DFT results

[r2SCAN+rVV10] a W vacancy near the interface of amorphous Al2O3 on monolayer WSe2, 3.2 Å into the monolayer WSe2 from interface 2, at a site bonded to 6 Se (remark: one site in one model; one charge is only metastable; the same calculation in HSE06 missed its lab check): E(+1/0) − Ev, 1L-WSe2 = -0.27 eV